Computed values

Ba2 O4 Y1 [I4/mmm, tetragonal]
functional: r²SCAN
ρ: 5.51 g/cm^3
formation energy with respect to competing phases: 115 meV atom⁻¹
cohesive energy per atom: 5.69 eV/atom
DOS at the Fermi level: 0.57 per eV per atom

Bi2PoTe2 [R-3m]
functional: r²SCAN+D4
ρ: 8.10 g/cm^3
formation energy with respect to competing phases: 22 meV atom⁻¹

Li1 Mn1 P1 [Pnma, orthorhombic]
functional: r²SCAN
ρ: 3.17 g/cm^3
formation energy with respect to competing phases: 38 meV atom⁻¹
cohesive energy per atom: 3.46 eV/atom
experiment: Li1 Mn1 P1 (Li1 Mn1 P1 type, P4/nmm): density = 3.05 g/cm³ (measured density)

ThFe2GeC [P4mm]
functional: r²SCAN
ρ: 8.49 g/cm^3
formation energy with respect to competing phases: 244 meV atom⁻¹
cohesive energy per atom: 5.48 eV/atom
DOS at the Fermi level: 0.37 per eV per atom

NbCo [Pnma]
functional: r²SCAN
ρ: 8.79 g/cm^3
cohesive energy per atom: 5.64 eV/atom
DOS at the Fermi level: 0.44 per eV per atom

Ga2S3 [C2221]
functional: r²SCAN+rVV10
ρ: 3.68 g/cm^3
cohesive energy per atom: 3.87 eV/atom
experiment: Ga2S3 (Cc): cohesive energy = 3.92 eV per atom (heats of formation); Ga2S3 (monoclinic, Cc): density = 3.7 g/cm³ (298 K)

TaIr12In3B2 [Pn-3m]
functional: r²SCAN
ρ: 18.21 g/cm^3
formation energy with respect to competing phases: -3 meV atom⁻¹
cohesive energy per atom: 6.61 eV/atom
DOS at the Fermi level: 0.44 per eV per atom

Fe2In2Th4GePO10 [P4mm]
functional: r²SCANh
ρ: 7.84 g/cm^3
formation energy with respect to competing phases: 128 meV atom⁻¹

TiGeO4 [P2/c]
functional: r²SCAN
ρ: 5.27 g/cm^3
cohesive energy per atom: 5.86 eV/atom

Cr6 Ga4 Pd1 [Cmc2_1, orthorhombic]
functional: r²SCAN
ρ: 6.96 g/cm^3
formation energy with respect to competing phases: 107 meV atom⁻¹
cohesive energy per atom: 3.39 eV/atom
DOS at the Fermi level: 0.29 per eV per atom

In3O5 [P1]
functional: r²SCAN
ρ: 6.63 g/cm^3
formation energy with respect to competing phases: 113 meV atom⁻¹
cohesive energy per atom: 4.30 eV/atom

N3 Pa1 Ti1 [Pnma, orthorhombic]
functional: r²SCAN
ρ: 9.04 g/cm^3
formation energy with respect to competing phases: 41 meV atom⁻¹
cohesive energy per atom: 6.87 eV/atom

LuMoGe [Pnma]
functional: r²SCAN
ρ: 10.19 g/cm^3
formation energy with respect to competing phases: 43 meV atom⁻¹
cohesive energy per atom: 5.17 eV/atom
DOS at the Fermi level: 0.53 per eV per atom

Fe4 Mg1 O5 [P-1, triclinic]
functional: r²SCAN+U
ρ: 5.37 g/cm^3
formation energy with respect to competing phases: 23 meV atom⁻¹

O4 Se2 Sr1 V2 [P2_1, monoclinic]
functional: r²SCAN
ρ: 4.54 g/cm^3
formation energy with respect to competing phases: 98 meV atom⁻¹
cohesive energy per atom: 5.27 eV/atom
DOS at the Fermi level: 0.15 per eV per atom

Fe5 Si3 [I4/mcm, tetragonal]
functional: GGA-PBEsol
ρ: 6.94 g/cm^3
formation energy with respect to competing phases: 69 meV atom⁻¹
DOS at the Fermi level: 0.71 per eV per atom
experiment: Fe5 Si3 (hexagonal, P63/mcm): density = 6.55 g/cm³

TaCo3CuAs4 [Pm]
functional: r²SCAN+rVV10
ρ: 9.57 g/cm^3
formation energy with respect to competing phases: 61 meV atom⁻¹
cohesive energy per atom: 4.66 eV/atom
DOS at the Fermi level: 0.34 per eV per atom

Cu4 O4 Zr1 [P-1, triclinic]
functional: r²SCAN
ρ: 5.80 g/cm^3
formation energy with respect to competing phases: 59 meV atom⁻¹
cohesive energy per atom: 5.16 eV/atom

Cl2 F4 K2 Re1 [I4/mmm, tetragonal]
functional: r²SCAN
ρ: 3.04 g/cm^3
formation energy with respect to competing phases: 60 meV atom⁻¹
cohesive energy per atom: 4.02 eV/atom

Be8SiB4 [R3m]
functional: r²SCAN
ρ: 2.31 g/cm^3
formation energy with respect to competing phases: 99 meV atom⁻¹
cohesive energy per atom: 4.56 eV/atom

La2NiHfO6 [P21/c]
functional: r²SCAN+U+rVV10
ρ: 7.84 g/cm^3

tetragonal barium yttrium tantalate
functional: r²SCAN
ρ: 7.05 g/cm^3
formation energy with respect to competing phases: -85 meV atom⁻¹
cohesive energy per atom: 6.80 eV/atom

Fe2Ga3Al5 [P21]
functional: r²SCAN
ρ: 4.70 g/cm^3
formation energy with respect to competing phases: 45 meV atom⁻¹
cohesive energy per atom: 3.70 eV/atom
DOS at the Fermi level: 0.10 per eV per atom

AlB [Im-3]
functional: r²SCAN
ρ: 2.06 g/cm^3
formation energy with respect to competing phases: 360 meV atom⁻¹
cohesive energy per atom: 4.58 eV/atom
DOS at the Fermi level: 0.67 per eV per atom